Calculated properties

r2SCAN gives CsAlF4 (I41/a) a calculated least direct gap of 7.91 eV.

r2SCAN+rVV10 gives BaS2 (C2/c) a shear modulus of 14 GPa and a Young's modulus of 38 GPa.

r2SCAN+U gives Rb2HgMnF6 (Fm-3m) a largest atomic moment of 4.18 μB, a magnetisation of 0.00 T and a lead of parallel spins over the best other order of -18 meV per magnetic atom.

r2SCAN gives Sr2MnCuP2F (Pmmn) a net magnetic moment of 0.00 μB/atom.